## MoSn2 (P6222)
DFT-r2SCAN results
shear modulus: 76 GPa
Young's modulus: 191 GPa